Simulation summary

With revPBE+D3, we obtain for the Ga$_2$AlPAs$_2$(100) surface [I$\bar{4}$m2, tetragonal] (4.0 Å thick film) (remark: doubtful: it includes the strain energy of another functional's geometry) an E$_{surf}$ of 0.81 J m⁻².
Calculations on the MoCrSi$_2$(001) surface [P2$_1$, monoclinic] (14.1 Å thick film) with SevenNet-0 (machine-learned potential) yield an E$_{surf}$ of 1.68 J m⁻².
With DFT (PBE), we obtain for the GeSi$_2$N$_4$(010) surface [P2$_1$/m, monoclinic] (7.4 Å thick film) (remark: doubtful: it includes the strain energy of another functional's geometry) an E$_{surf}$ of 2.39 J m⁻².
Calculations on the cubic lutetium dihydride(111) surface (14.5 Å thick film) with r²SCAN+D3(BJ) (remark: doubtful: it includes the strain energy of another functional's geometry) yield an E$_{surf}$ of 1.14 J m⁻².